CaScBi (No. 139), element: H by DFT (r2SCAN) -> mean hydrogen binding energy at interstitial sites 0.81 eV, volume expansion upon H insertion -2.0 %, hydrogen uptake in atoms per formula unit 0.5